Calculated properties

Sb4As3I3 (C2/m), +2% biaxial strain in the (001) plane, other dimensions held / PBE+D3(BJ) / average distance from each atom to its closest neighbor: 2.826 Å / shortest center-to-vertex distance in the Sb coordination polyhedron: 2.832 Å / maximum distance from Sb to its first-shell neighbors: 3.727 Å
MoSSe (P-6m2, No. 187), +3% uniaxial strain along [11-20], other dimensions held / rev-vdW-DF2 / average distance from each atom to its closest neighbor: 2.473 Å / shortest center-to-vertex distance in the S coordination polyhedron: 2.423 Å / maximum distance from S to its first-shell neighbors: 2.445 Å
cerium iridium boride (CeIr3B2) (P6/mmm, No. 191), on the lattice of LuIr3B2 / PBEsol / average distance from each atom to its closest neighbor: 2.349 Å / avg. NN distance at the Ce site (20 neighbors): 3.110 Å
GeSi3 (P3m1), +2% biaxial strain in the (10-10) plane, other dimensions held / PBE / average distance from each atom to its closest neighbor: 2.413 Å / shortest center-to-vertex distance in the Si coordination polyhedron: 2.402 Å / maximum distance from Si to its first-shell neighbors: 2.487 Å